Computed values

When Mg₃Te₂O₆Br₂ (C2/m, #12) is calculated with r²SCAN+rVV10, the calculated energy gap is 3.71 eV.

When Ba3(SeO3)2Br2 (C2/c) is calculated with HSE06, the calculated energy gap is 5.56 eV.

When marcasite-type FeSe2 (Pnnm) is calculated with HSE06, the calculated energy gap is 1.59 eV. Experiment gives it a band gap of 1.0 eV (orthorhombic).

When AgAu3Sn (Cmcm) is calculated with HSE06, the calculated energy gap is 0.00 eV.